DFT results

tetragonal Hf2Ti2VN5 (I4/mmm, #139), +2% biaxial strain parallel to (001), zero out-of-plane strain
functional: MACE-MPA-0 (machine-learned potential)
E_strain: 15.17 meV atom⁻¹
average in-plane normal stress (+ tensile, − compressive): 10.98 GPa

WSSe, 2D sheet, biaxial strain ε_∥ = +1.6%
functional: Stillinger-Weber (force field)
E_strain: 6.979 meV atom⁻¹
mean in-plane 2D stress (positive = tensile): 2.267 N/m